La2Ge2Se [R-3m] by DFT (LDA) => ΔEf -1.3 eV per atom
Ca₂HgP₂ [I4/mmm] by BLYP => ΔEf -1.0 eV per atom
PbSbO₂Br [Cmcm] by rSCAN (remark: doubtful: it includes the strain energy of another functional's geometry) => ΔEf -1.4 eV per atom
BaZn₂Si₂ [I4/mmm] by DFT (PBEsol) => ΔEf -0.4 eV per atom
ordered CsBr₀.₇₅I₀.₂₅ [Cmmm] by PET-OMAD-S (machine-learned potential) => ΔEf -1.8 eV per atom
Ba2Sr3Pd [Immm] by DFT (PBEsol) => ΔEf -0.2 eV per atom
α-lithium metaaluminate [R-3m] by DFT (PBEsol) => ΔEf -2.8 eV per atom [experiment: LiAlO2 (γ, P41212): formation enthalpy = -1188.7 kJ/mol (298.15 K, solution calorimetry)]
BaTi₂N₃ [Immm] by hybrid DFT (HSE06) => ΔEf -1.4 eV per atom
AlB2-type scandium diboride by PBEsol+SOC => ΔEf -0.9 eV per atom [experiment: formation enthalpy = -63.3 kcal/mol, or -0.915 eV/atom (298 K)]
Sr₅BaO₆ [C2/m] by DFT (r2SCAN) => ΔEf -2.9 eV per atom
Y₂AgSn [P4/mmm] by hybrid DFT (HSE06) => ΔEf -0.6 eV per atom
ordered PbSe₁.₅S₀.₅ [Fmm2] by BEEF-vdW => ΔEf -0.4 eV per atom
Cu3TaSe2STe [Cm] by DFT (PBEsol) => ΔEf -0.5 eV per atom
ordered Mn₂RuAl₀.₅Ga₂.₅ [I4mm] by DFT (r2SCAN) (remark: not the ground state) => ΔEf -0.3 eV per atom
HfTa₂W₃ [Amm2] by DFT (r2SCAN) => ΔEf 0.0 eV per atom
Sn4Ge2Si3C3 [P1] by hybrid DFT (HSE06) => ΔEf 0.7 eV per atom
ZrCuAl [P6₃/mmc] by DFT (PBEsol) => ΔEf -0.4 eV per atom
ordered In₀.₈Ga₀.₂As [I-4] by DFT (PBEsol) => ΔEf -0.2 eV per atom
silver bismuth tungstate [P-1] by rVV10 (remark: doubtful: it includes the strain energy of another functional's geometry) => ΔEf -1.9 eV per atom
half-Heusler ScRhTe by DFT (PBEsol) => ΔEf -1.1 eV per atom
ordered ZnS₀.₂₅Se₀.₅Te₀.₂₅ [Pmm2] by r2SCAN+D3(BJ)-ATM => ΔEf -0.8 eV per atom
InBiO₂ [R-3m] by DFT (r2SCAN) => ΔEf -1.4 eV per atom
trithorium tetranitride [R-3m] by DFT (r2SCAN) => ΔEf -1.8 eV per atom [experiment: formation enthalpy = -309.5 kcal/mol (298 K)]
HfTaN [P3m1] by DFT (PBEsol) => ΔEf -1.2 eV per atom